Calculations on InNi2PdSb (P3m1) with AM05 yield a volume of 16 Å^3/atom.
With LAK, we obtain for Cl4SSc4Se3 (Fmm2) (-2% biaxial strain in the (001) plane) a calculated band gap of 1.9 eV.
With r²SCAN, we obtain for BIn2Ir2 (Immm) a calculated band gap of 0.0 eV.
Calculations on CdMg2P2 (P3m1) with GGA-PBEsol yield a calculated direct band gap of 0.972 eV.